Simulation summary

| formula | theory | remark | result |
|---|---|---|---|
| F atom adsorbed on the Pt(111) surface | rev-vdW-DF2 | - | ΔZPE of adsorption 0.04 eV; q_ads (Bader) -0.55 e; adsorbate-induced work function change, one adsorbate per 1.29 nm² 0.33 eV; highest adsorbate normal-mode frequency (harmonic approximation) 479 1/cm |
| Al(C2H5)2Cp adsorbed on Al/Ru-terminated RuAl(110) | rev-vdW-DF2 | an adsorbate's ring lies on the surface, and has nearly left its metal | ΔZPE of adsorption -0.08 eV; q_ads (Bader) -0.24 e; adsorbate-induced work function change, one adsorbate per 1.77 nm² -0.66 eV; highest adsorbate normal-mode frequency (harmonic approximation) 3077 1/cm |